Computed values

At the HSE06 on r2SCAN geometries level, a Zn atom (bonded to 4 O at 1.93 to 2.04 Å) in amorphous 1:1:4 indium-gallium-zinc oxide (no defects, quench #1) (remark: such values missed their lab check; a learned potential made the glass) shows a zinc-67 quadrupolar coupling C_Q of 15.7 MHz.
According to ωB97M-V//ωB97X-D3(BJ), the gas-phase dissociative electron attachment e⁻ + BH2Ph → BHPh⁻ + H (remark: not checked against measurements) has a 0 K thermochemical threshold energy of 3.91 eV.
At the LAK on r2SCAN geometries level, a Ga atom (bonded to 5 O; 3.70 Å from the defect) at interstitial H (charge -1; as H on metal; nearest metals Zn at 1.7 Å, In at 1.9 Å, In at 3.0 Å, In at 3.3 Å and Ga at 3.4 Å) in amorphous 3:1:1 indium-gallium-zinc oxide (remark: such values missed their lab check; a learned potential made the glass; usually not the lowest form at this charge) shows a ⁷¹Ga quadrupolar coupling constant C_Q of 13.8 MHz.
According to binary-encounter-Bethe (BEB) theory on Hartree-Fock orbitals with an ωB97M-V threshold, gaseous B2Br4 (name: diboron tetrabromide) (remark: not checked against measurements) has a rate coefficient for ionization by electron impact (Maxwell–Boltzmann distribution, k_BT_e = 2 eV) of 4.3e-16 m³/s, a rate coefficient for ionization by electron impact (Maxwell–Boltzmann distribution, k_BT_e = 3 eV) of 3.9e-15 m³/s, a rate coefficient for ionization by electron impact (Maxwell–Boltzmann distribution, k_BT_e = 5 eV) of 2.7e-14 m³/s and a rate coefficient for ionization by electron impact (Maxwell–Boltzmann distribution, k_BT_e = 10 eV) of 1.4e-13 m³/s.